First-principles data

[GGA-PBEsol] chalcopyrite AgAlS2 [I-42d], +2% uniaxial strain along [001], other dimensions held: strain energy = 2.257 meV/atom, uniaxial stress (tension positive) = 1.736 GPa
[rVV10] Mo₃ZrSe₈ [P3̄m1]: mean atomic volume = 22 Å^3/atom
[GGA-PBEsol] Ti₄PtAg [P4/mmm]: bulk modulus = 145 GPa
[GGA-PBEsol] Ti₂MoRu [P4/mmm]: Debye characteristic temperature from elastic data = 429.5 K